Computed values

scalar-relativistic r2SCAN predicts that the rhodium–thallium neutral-atom pair in isolation (lowest-energy electronic state found) has a highest occupied orbital energy (0.4 Å apart) of -4.30 eV, a highest occupied orbital energy (0.45 Å apart) of -4.58 eV, a highest occupied orbital energy (0.5 Å apart) of -4.82 eV, a highest occupied orbital energy (0.6 Å apart) of -4.99 eV, a highest occupied orbital energy (0.7 Å apart) of -5.29 eV and a highest occupied orbital energy (0.8 Å apart) of -5.46 eV.
scalar-relativistic r2SCAN gives the niobium–cadmium neutral-atom pair in isolation (lowest-energy electronic state found) a highest occupied orbital energy (0.7 Å apart) of -3.73 eV, a highest occupied orbital energy (0.8 Å apart) of -3.91 eV, a highest occupied orbital energy (0.9 Å apart) of -2.93 eV, a highest occupied orbital energy (1 Å apart) of -3.30 eV, a highest occupied orbital energy (1.1 Å apart) of -3.54 eV and a highest occupied orbital energy (1.2 Å apart) of -3.59 eV.
scalar-relativistic r2SCAN gives the barium–lanthanum neutral-atom pair in isolation (lowest-energy electronic state found) a highest occupied orbital energy (1.4 Å apart) of -3.33 eV, a highest occupied orbital energy (1.5 Å apart) of -3.56 eV, a highest occupied orbital energy (1.6 Å apart) of -3.42 eV, a highest occupied orbital energy (1.8 Å apart) of -3.18 eV, a highest occupied orbital energy (2 Å apart) of -2.67 eV and a highest occupied orbital energy (2.2 Å apart) of -2.43 eV.
scalar-relativistic r2SCAN gives an isolated Sb⁰–Sb⁰ atom pair (lowest-energy electronic state found) a highest occupied orbital energy (2.4 Å apart) of -6.18 eV.
scalar-relativistic r2SCAN gives the oxygen–cobalt neutral-atom pair in isolation (lowest-energy electronic state found) a highest occupied orbital energy (0.9 Å apart) of -4.64 eV, a highest occupied orbital energy (1 Å apart) of -4.71 eV, a highest occupied orbital energy (1.1 Å apart) of -4.96 eV, a highest occupied orbital energy (1.2 Å apart) of -4.83 eV, a highest occupied orbital energy (1.3 Å apart) of -4.73 eV and a highest occupied orbital energy (1.4 Å apart) of -5.32 eV.
scalar-relativistic r2SCAN predicts that the sodium–phosphorus neutral-atom pair in isolation (lowest-energy electronic state found) has a highest occupied orbital energy (0.1 Å apart) of -2.67 eV, a highest occupied orbital energy (0.125 Å apart) of -1.83 eV, a highest occupied orbital energy (0.15 Å apart) of -1.52 eV, a highest occupied orbital energy (0.2 Å apart) of -3.89 eV, a highest occupied orbital energy (0.25 Å apart) of -4.25 eV and a highest occupied orbital energy (0.3 Å apart) of -4.52 eV.
scalar-relativistic r2SCAN gives the cobalt–yttrium neutral-atom pair in isolation (lowest-energy electronic state found) a highest occupied orbital energy (0.25 Å apart) of -4.33 eV, a highest occupied orbital energy (0.3 Å apart) of -4.96 eV, a highest occupied orbital energy (0.35 Å apart) of -5.67 eV, a highest occupied orbital energy (0.4 Å apart) of -4.89 eV, a highest occupied orbital energy (0.45 Å apart) of -3.82 eV and a highest occupied orbital energy (0.5 Å apart) of -4.00 eV.
scalar-relativistic r2SCAN predicts that the nitrogen–bismuth neutral-atom pair in isolation (lowest-energy electronic state found) has a highest occupied orbital energy (0.5 Å apart) of -2.31 eV, a highest occupied orbital energy (0.6 Å apart) of -2.80 eV, a highest occupied orbital energy (0.7 Å apart) of -1.75 eV, a highest occupied orbital energy (0.8 Å apart) of -2.29 eV, a highest occupied orbital energy (0.9 Å apart) of -2.65 eV and a highest occupied orbital energy (1 Å apart) of -2.86 eV.
scalar-relativistic r2SCAN gives an isolated pair of neutral S and Cs atoms (lowest electronic state found) a highest occupied orbital energy (0.25 Å apart) of -3.62 eV, a highest occupied orbital energy (0.3 Å apart) of -3.34 eV, a highest occupied orbital energy (0.35 Å apart) of -3.19 eV, a highest occupied orbital energy (0.4 Å apart) of -2.85 eV, a highest occupied orbital energy (0.45 Å apart) of -2.85 eV and a highest occupied orbital energy (0.5 Å apart) of -3.99 eV.
scalar-relativistic r2SCAN gives the nitrogen–hafnium neutral-atom pair in isolation (lowest-energy electronic state found) a highest occupied orbital energy (0.2 Å apart) of -5.75 eV, a highest occupied orbital energy (0.25 Å apart) of -5.96 eV, a highest occupied orbital energy (0.3 Å apart) of -5.05 eV, a highest occupied orbital energy (0.35 Å apart) of -3.81 eV, a highest occupied orbital energy (0.4 Å apart) of -2.84 eV and a highest occupied orbital energy (0.45 Å apart) of -3.60 eV.
scalar-relativistic r2SCAN predicts that an isolated pair of neutral F and Ru atoms (lowest electronic state found) has a highest occupied orbital energy (1.1 Å apart) of -4.33 eV, a highest occupied orbital energy (1.2 Å apart) of -3.98 eV, a highest occupied orbital energy (1.3 Å apart) of -4.15 eV, a highest occupied orbital energy (1.4 Å apart) of -3.99 eV, a highest occupied orbital energy (1.5 Å apart) of -3.91 eV and a highest occupied orbital energy (1.6 Å apart) of -4.58 eV.
scalar-relativistic r2SCAN gives an isolated pair of neutral Mg and Se atoms (lowest electronic state found) a highest occupied orbital energy (1.1 Å apart) of -5.75 eV, a highest occupied orbital energy (1.2 Å apart) of -5.77 eV, a highest occupied orbital energy (1.3 Å apart) of -5.84 eV, a highest occupied orbital energy (1.4 Å apart) of -5.95 eV, a highest occupied orbital energy (1.5 Å apart) of -6.08 eV and a highest occupied orbital energy (1.6 Å apart) of -6.11 eV.
scalar-relativistic r2SCAN predicts that the titanium–selenium neutral-atom pair in isolation (lowest-energy electronic state found) has a highest occupied orbital energy (1.2 Å apart) of -3.39 eV, a highest occupied orbital energy (1.3 Å apart) of -3.08 eV, a highest occupied orbital energy (1.4 Å apart) of -3.83 eV, a highest occupied orbital energy (1.5 Å apart) of -3.76 eV, a highest occupied orbital energy (1.6 Å apart) of -3.76 eV and a highest occupied orbital energy (1.8 Å apart) of -4.11 eV.
scalar-relativistic r2SCAN gives the silicon–argon neutral-atom pair in isolation (lowest-energy electronic state found) a highest occupied orbital energy (1.6 Å apart) of -3.83 eV, a highest occupied orbital energy (1.8 Å apart) of -4.03 eV, a highest occupied orbital energy (2 Å apart) of -4.19 eV, a highest occupied orbital energy (2.2 Å apart) of -4.33 eV, a highest occupied orbital energy (2.4 Å apart) of -4.46 eV and a highest occupied orbital energy (2.6 Å apart) of -4.58 eV.
scalar-relativistic r2SCAN predicts that an isolated pair of neutral B and Pd atoms (lowest electronic state found) has a highest occupied orbital energy (1.5 Å apart) of -4.62 eV.
scalar-relativistic r2SCAN gives the phosphorus–cadmium neutral-atom pair in isolation (lowest-energy electronic state found) a highest occupied orbital energy (2 Å apart) of -4.76 eV, a highest occupied orbital energy (2.2 Å apart) of -4.55 eV, a highest occupied orbital energy (2.4 Å apart) of -4.73 eV and a highest occupied orbital energy (2.6 Å apart) of -4.90 eV.
scalar-relativistic r2SCAN gives the beryllium–chromium neutral-atom pair in isolation (lowest-energy electronic state found) a highest occupied orbital energy (0.3 Å apart) of -4.97 eV, a highest occupied orbital energy (0.35 Å apart) of -4.89 eV, a highest occupied orbital energy (0.4 Å apart) of -4.51 eV, a highest occupied orbital energy (0.45 Å apart) of -3.79 eV, a highest occupied orbital energy (0.5 Å apart) of -3.29 eV and a highest occupied orbital energy (0.6 Å apart) of -2.85 eV.
scalar-relativistic r2SCAN gives an isolated pair of neutral C and Au atoms (lowest electronic state found) a highest occupied orbital energy (0.5 Å apart) of -4.11 eV, a highest occupied orbital energy (0.6 Å apart) of -4.68 eV, a highest occupied orbital energy (0.7 Å apart) of -4.00 eV, a highest occupied orbital energy (0.8 Å apart) of -3.86 eV, a highest occupied orbital energy (0.9 Å apart) of -3.86 eV and a highest occupied orbital energy (1 Å apart) of -3.95 eV.
scalar-relativistic r2SCAN predicts that the chromium–krypton neutral-atom pair in isolation (lowest-energy electronic state found) has a highest occupied orbital energy (2 Å apart) of -2.98 eV, a highest occupied orbital energy (2.2 Å apart) of -3.14 eV, a highest occupied orbital energy (2.4 Å apart) of -3.32 eV, a highest occupied orbital energy (2.6 Å apart) of -3.47 eV, a highest occupied orbital energy (2.8 Å apart) of -3.58 eV and a highest occupied orbital energy (3 Å apart) of -3.66 eV.
scalar-relativistic r2SCAN gives the beryllium–zinc neutral-atom pair in isolation (lowest-energy electronic state found) a highest occupied orbital energy (1.4 Å apart) of -4.35 eV, a highest occupied orbital energy (1.5 Å apart) of -4.19 eV, a highest occupied orbital energy (1.6 Å apart) of -4.05 eV, a highest occupied orbital energy (1.8 Å apart) of -4.20 eV, a highest occupied orbital energy (2 Å apart) of -4.33 eV and a highest occupied orbital energy (2.2 Å apart) of -4.48 eV.
scalar-relativistic r2SCAN gives the hydrogen–oxygen neutral-atom pair in isolation (lowest-energy electronic state found) a highest occupied orbital energy (0.25 Å apart) of -9.15 eV, a highest occupied orbital energy (0.3 Å apart) of -8.97 eV, a highest occupied orbital energy (0.35 Å apart) of -8.83 eV, a highest occupied orbital energy (0.4 Å apart) of -8.71 eV, a highest occupied orbital energy (0.45 Å apart) of -8.61 eV and a highest occupied orbital energy (0.5 Å apart) of -8.51 eV.
scalar-relativistic r2SCAN predicts that an isolated pair of neutral Ga and Ta atoms (lowest electronic state found) has a highest occupied orbital energy (1.4 Å apart) of -4.62 eV, a highest occupied orbital energy (1.5 Å apart) of -4.67 eV, a highest occupied orbital energy (1.6 Å apart) of -4.48 eV, a highest occupied orbital energy (1.8 Å apart) of -4.28 eV, a highest occupied orbital energy (2 Å apart) of -3.99 eV and a highest occupied orbital energy (2.2 Å apart) of -3.54 eV.
scalar-relativistic r2SCAN predicts that the arsenic–selenium neutral-atom pair in isolation (lowest-energy electronic state found) has a highest occupied orbital energy (0.6 Å apart) of -3.37 eV, a highest occupied orbital energy (0.7 Å apart) of -2.28 eV, a highest occupied orbital energy (0.8 Å apart) of -2.23 eV, a highest occupied orbital energy (0.9 Å apart) of -2.25 eV, a highest occupied orbital energy (1 Å apart) of -2.33 eV and a highest occupied orbital energy (1.1 Å apart) of -2.44 eV.
scalar-relativistic r2SCAN gives an isolated pair of neutral Zn and Tc atoms (lowest electronic state found) a highest occupied orbital energy (1.3 Å apart) of -4.60 eV, a highest occupied orbital energy (1.4 Å apart) of -4.20 eV, a highest occupied orbital energy (1.5 Å apart) of -4.41 eV, a highest occupied orbital energy (1.6 Å apart) of -4.23 eV, a highest occupied orbital energy (1.8 Å apart) of -3.92 eV and a highest occupied orbital energy (2 Å apart) of -3.64 eV.
scalar-relativistic r2SCAN predicts that an isolated pair of neutral S and Rh atoms (lowest electronic state found) has a highest occupied orbital energy (0.6 Å apart) of -5.98 eV, a highest occupied orbital energy (0.7 Å apart) of -6.38 eV, a highest occupied orbital energy (0.8 Å apart) of -5.01 eV, a highest occupied orbital energy (0.9 Å apart) of -4.31 eV, a highest occupied orbital energy (1 Å apart) of -4.71 eV and a highest occupied orbital energy (1.1 Å apart) of -5.16 eV.
scalar-relativistic r2SCAN predicts that the neon–xenon neutral-atom pair in isolation (lowest-energy electronic state found) has a highest occupied orbital energy (0.5 Å apart) of -3.01 eV, a highest occupied orbital energy (0.6 Å apart) of -3.36 eV, a highest occupied orbital energy (0.7 Å apart) of -3.67 eV, a highest occupied orbital energy (0.8 Å apart) of -3.98 eV, a highest occupied orbital energy (0.9 Å apart) of -4.07 eV and a highest occupied orbital energy (1 Å apart) of -4.11 eV.
scalar-relativistic r2SCAN predicts that the cadmium–rhenium neutral-atom pair in isolation (lowest-energy electronic state found) has a highest occupied orbital energy (0.4 Å apart) of -5.02 eV, a highest occupied orbital energy (0.45 Å apart) of -4.94 eV, a highest occupied orbital energy (0.5 Å apart) of -4.83 eV, a highest occupied orbital energy (0.6 Å apart) of -5.17 eV, a highest occupied orbital energy (0.7 Å apart) of -4.87 eV and a highest occupied orbital energy (0.8 Å apart) of -4.75 eV.
scalar-relativistic r2SCAN predicts that the iodine–gold neutral-atom pair in isolation (lowest-energy electronic state found) has a highest occupied orbital energy (1.5 Å apart) of -6.11 eV, a highest occupied orbital energy (1.6 Å apart) of -6.04 eV, a highest occupied orbital energy (1.8 Å apart) of -6.04 eV, a highest occupied orbital energy (2 Å apart) of -6.13 eV, a highest occupied orbital energy (2.2 Å apart) of -6.25 eV and a highest occupied orbital energy (2.4 Å apart) of -6.36 eV.
scalar-relativistic r2SCAN predicts that the yttrium–tin neutral-atom pair in isolation (lowest-energy electronic state found) has a highest occupied orbital energy (0.3 Å apart) of -4.55 eV, a highest occupied orbital energy (0.35 Å apart) of -4.57 eV, a highest occupied orbital energy (0.4 Å apart) of -3.69 eV, a highest occupied orbital energy (0.45 Å apart) of -4.04 eV, a highest occupied orbital energy (0.5 Å apart) of -3.99 eV and a highest occupied orbital energy (0.6 Å apart) of -3.76 eV.
scalar-relativistic r2SCAN predicts that the lanthanum–iridium neutral-atom pair in isolation (lowest-energy electronic state found) has a highest occupied orbital energy (0.4 Å apart) of -4.22 eV, a highest occupied orbital energy (0.45 Å apart) of -4.29 eV, a highest occupied orbital energy (0.5 Å apart) of -3.51 eV, a highest occupied orbital energy (0.6 Å apart) of -4.20 eV, a highest occupied orbital energy (0.7 Å apart) of -3.48 eV and a highest occupied orbital energy (0.8 Å apart) of -2.13 eV.
scalar-relativistic r2SCAN gives the selenium–niobium neutral-atom pair in isolation (lowest-energy electronic state found) a highest occupied orbital energy (1.3 Å apart) of -3.36 eV, a highest occupied orbital energy (1.4 Å apart) of -3.97 eV, a highest occupied orbital energy (1.5 Å apart) of -4.03 eV, a highest occupied orbital energy (1.6 Å apart) of -3.89 eV, a highest occupied orbital energy (1.8 Å apart) of -3.93 eV and a highest occupied orbital energy (2 Å apart) of -4.18 eV.
scalar-relativistic r2SCAN gives the germanium–rubidium neutral-atom pair in isolation (lowest-energy electronic state found) a highest occupied orbital energy (1.3 Å apart) of -2.93 eV, a highest occupied orbital energy (1.4 Å apart) of -2.92 eV, a highest occupied orbital energy (1.5 Å apart) of -2.90 eV, a highest occupied orbital energy (1.6 Å apart) of -2.86 eV, a highest occupied orbital energy (1.8 Å apart) of -2.77 eV and a highest occupied orbital energy (2 Å apart) of -2.68 eV.